crystal  symmetry  case  method  remark  result  expt.
Sr₂Au₃Si  Pmm2  -  DFT-r2SCAN  -  average formation energy E_f for a vacancy set 0.86 eV  -
Sc2AsSe  I41/amd  -  DFT-r2SCAN  -  net magnetization 0.0 Bohr magnetons per atom  -
AgZn₂InTe₄  I-42m  neutral V_Zn, zinc chemical potential at its upper limit  r2SCAN+rVV10  -  E_f 2.1 eV  -
LiCd₂GaS₄  I-42m  -  DFT-r2SCAN  with a line 81% as strong at 230 cm⁻¹  dominant Raman peak position (shifts > 50 cm⁻¹) 81 cm^-1  -
Sr₃Ga₂O₆  I4/mmm  -  an optimally tuned hybrid (PBE-based)  -  tuned fraction of short-range exact exchange 27.3 %; position variance ⟨r²⟩ − ⟨r⟩² of the tuning Wannier function 1.22 Å²  -
Tl2(SeO3)3  P21/c  -  DFT-r2SCAN  -  theoretical density 5.82 g/cm3; ΔE vs. competing phases -20 meV per atom; cohesive energy 3.48 eV/atom  -
Mg₄TeSe₃  R3m  (10-116) surface  DD-RSH-CAM, as a correction to r2SCAN  -  E_vac − E_CBM (DD-RSH-CAM) 3.05 eV; DD-RSH-CAM ionization potential of the most stable surface 6.27 eV  -
Tm3Mg3ZnGa2  P-62m  interstitial H  DFT-r2SCAN  4f moments left out  H binding energy (one added atom) 0.23 eV; relaxation volume of one H interstitial 0.8 Å^3; ΔM_tot of the cell on adding one H atom 0.00 μ_B  -
BaGeO3  P212121  -  DFT-HSE06  -  theoretical smallest direct band-gap energy E_g,dir 5.58 eV; theoretical density 4.98 g/cm3; ΔE vs. competing phases 24 meV per atom  BaGeO3 (hexagonal): density 4.73 g/cm³
Ce2ZrO6  P-3m1  -  DFT-HSE06  -  theoretical band gap E_g 3.4 eV  -
MnSn₂I₆  C2/m  -  r2SCAN+U+rVV10  -  shear elastic modulus 11 GPa; Young's modulus 27 GPa  -
HgIn₄As₄Se  R3m  -  DFT-HSE06  -  theoretical smallest direct band-gap energy E_g,dir 0.30 eV; theoretical E_g^SOC 0.17 eV  -
BiNi₂ScO₆  R3  -  DFT-r2SCAN  -  theoretical density 6.89 g/cm3; ΔE vs. competing phases 59 meV per atom; cohesive energy 5.03 eV/atom  -
RaHfO₃  Pm-3m  (110) surface  DFT-r2SCAN  -  surface energy σ 1.5 J/m2  -
ZrTa₃C₄  R-3m  -  DFT-r2SCAN  -  average volume per atom 12 Å3/atom  -
CaMnTeO6  P312  -  r2SCAN+U  -  shear elastic modulus 61 GPa; Young's modulus 156 GPa  -